Crystal & System & Theory & Remark & Result \\
\hline
wurtzite GaN doped with 33.3% Sc on the cation sites & stress-free, Ga$_{32}$Sc$_{16}$N$_{48}$ SQS supercell, one configuration & r2SCAN meta-GGA & not checked against measurements & kt2 (electromechanical coupling) 8.9 % \\
gas-phase reaction Nb(NMe2)5 → NbH(NMe2)4 + MeN=CH2 & - & r2SCAN-D4//PBE0-D3(BJ) & not checked against measurements; the saddle lies below the separated products & ΔH^‡(298 K), single step 152.9 kJ/mol \\
the gas-phase dissociative electron attachment e⁻ + Zr(MeCp)2Me(OMe) → Zr(MeCp)2(OMe)⁻ + CH3 & - & B2GP-PLYP-D3(BJ)//ωB97X-D3(BJ) & not checked against measurements & 0 K thermochemical limit for the reaction 2.37 eV \\
non-crystalline Ga$_2$O$_3$ & O atom (bonded to 3 Ga; to 2 Ga without the defect; 2.41 Å from the defect) at interstitial H (charge -1; as H on metal; nearest metals Ga at 1.6 Å, Ga at 2.0 Å, Ga at 2.7 Å, Ga at 2.8 Å and Ga at 3.2 Å) & r2SCAN meta-GGA & such values missed their lab check; a learned potential made the glass; usually not the lowest form at this charge & ¹⁷O quadrupolar coupling constant C_Q -3.99 MHz; electric field gradient asymmetry parameter 0.76 \\
indium-doped 3C-SiC (F-43m) with [In_C] = 7.6×10²⁰ cm⁻³ (1.56% of that sublattice) & periodic neutral impurities, r2SCAN lattice of the undoped host, spin-orbit coupling neglected & TASK on r2SCAN geometries & not checked against measurements & calculated mean energy of the lowest majority-spin impurity band in the gap (above the valence band edge) 1.26 eV; calculated bottom of the lowest majority-spin impurity band in the gap (above the valence band edge) 1.09 eV; calculated top of the lowest majority-spin impurity band in the gap (above the valence band edge) 1.77 eV; occupancy of the lowest majority-spin impurity band in the band gap 100 %; share on In of the lowest majority-spin impurity band in the gap 32 %; share on In's neighbors of the lowest majority-spin impurity band in the gap 26 % \\
w-GaN & (0001) film, equibiaxial strain 0% (tensile positive) & DFT-LDA & not checked against measurements & kt2 (electromechanical coupling) 1.7 % \\
amorphous SiO$_2$ surface with an OH density of 4.1 nm⁻² & etch step (*O)2SiF2 + HF(g) + HF(g) → (*O)SiF3 + *OH + HF(g) (HF breaking the Si-O back bond, with a second HF as the proton's relay; once the site has reacted with 1 HF), one Si at the site coordinated before the step to F at 1.57 and 1.58 Å and O at 1.59 and 1.61 Å, 1.45 nm² simulation cell & transition-state theory on rev-vdW-DF2//r2SCAN+rVV10 & r2SCAN+rVV10 missed its lab check on barriers; one patch of a glass that a learned potential made; one site of one small amorphous model; the surface is metastable, as it has a lower form & log10 k (k in s⁻¹) at 25 °C, starting from the adsorbed state -8.0; log10 k (k in s⁻¹) at 250 °C, starting from the adsorbed state 0.2; log10 k (k in s⁻¹) at 600 °C, starting from the adsorbed state 4.5 \\
hydroxylated (-111) surface of monoclinic ZrO$_2$ with 4.5 bridging OH groups per nm² & surface Zr atom (bonded to 6 O, and to S of the adsorbate; 1.6 Å below the adsorbate-free surface's top heavy atom) beside intact adsorbed EtSH, surface coverage 0.75 nm⁻² & HSE06 ΔSCF on r2SCAN+rVV10 geometries & its lab check passed, but had no case like this; its calibration, in a metal, may not carry over; at best metastable, as a reacted form is lower; less sure for a transition metal in a compound & Zr 3d5/2 XPS binding energy referred to the vacuum level of the surface before adsorption and calibrated to a single measured peak 185.85 eV \\
gas-phase reaction SiH3(NiPr2) + HF → SiH2F(NiPr2) + H2 & - & r2SCAN-D4//PBE0-D3(BJ) & not checked against measurements; the barrier from the reactants' complex may be much higher & ΔH^‡ at 298 K for one step, referenced to isolated reactants 81.1 kJ/mol \\
amorphous Al$_2$O$_3$ surface with an OH density of 7.2 nm⁻² & inhibitor layer of ethanethiol (bound by EtSH + OH* → C2H5S* + H2O), cell footprint 1.11 nm² & ωB97M-V//r2SCAN+rVV10 & r2SCAN+rVV10 missed its lab check on layers' densities and losses; one patch of a glass that a learned potential made; the full layer is unfavourable at 200 °C and 100 Pa; the slab has a lower form & ΔE$_{rxn}$ per added molecule, 3.6 → 4.5 nm⁻² 0.32 eV; ΔE$_{rxn}$ per added molecule, 4.5 → 5.4 nm⁻² 0.68 eV \\
CH$_2$CH$_2$OH* → CH$_2$CHOH* + H* on Ni(111) & - & optB88-vdW//rev-vdW-DF2 & the same calculation in rev-vdW-DF2 missed its lab check & transition-state energy relative to the adsorbed reactant 0.59 eV \\
gaseous CuCl⁻ & doublet, anion of: copper monochloride & ωB97X-D3(BJ) & - & Hirshfeld partial charge on copper -0.41 e; Hirshfeld partial charge on chlorine -0.59 e; Hirshfeld spin population ρ$_{spin}$(Cu) 0.94; Hirshfeld spin population ρ$_{spin}$(Cl) 0.07 \\
InN & tungsten interstitial & r2SCAN with HSE06 band edges + a hydrogenic model with r2SCAN's band mass & an unsure finite-size correction; a lower state may be missing; spin-orbit coupling matters here, and is left out; less sure for a partly filled d or f shell; this method missed its lab check & ε(3+/4+) − E$_v$ 0.59 eV; E$_c$ − ε(3+/4+) 0.09 eV; ε(2+/3+) − E$_v$ 0.63 eV; E$_c$ − ε(2+/3+) 0.05 eV; ε(+/2+) − E$_v$ 0.66 eV; E$_c$ − ε(+/2+) 0.02 eV \\
Ruddlesden-Popper-type Sr$_2$TiO$_4$ & stress-free, space group I4/mmm, the ideal Ruddlesden-Popper cell's axes a ≤ b, single domain at 0 K and fixed strain & DFT (PBEsol) & the same calculation in r2SCAN+rVV10 missed its lab check & static κ along the a axis 87.5; static permittivity in the b direction 87.5; static relative permittivity along the c axis 19.8 \\
m-HfO$_2$ (100) slab in vacuum (P21/c, 6 cation layers) & with 2 NH in place of 2 O per face in a 27 Å² surface unit cell & r2SCAN+rVV10 & not checked against measurements & d_1,2 (cation layers numbered from the surface, mean of both surfaces) 2.109 Å; d_2,3 (cation layers numbered from the surface, mean of both surfaces) 2.770 Å; d_3,4 (cation layers numbered from the surface, mean of both surfaces) 2.234 Å \\
face-centred cubic Ir(111) contact with a 11-atomic-layer rocksalt-structure TaN(111) interlayer, Ta-terminated & films in order from the bottom, supercell of 4/3/4 surface cells, strained ≤ 0.7% to match, close-packed rows of each film at 30° then 30° to those of the film below, lower and upper leads as twin variants & r2SCAN meta-GGA & an idealized interface & d$_{int}$ (TaN to upper Ir) 2.22 Å; minimum N-Ir distance at the interface between the TaN and the upper Ir 3.57 Å; minimum Ta-Ir distance at the interface between the TaN and the upper Ir 2.47 Å \\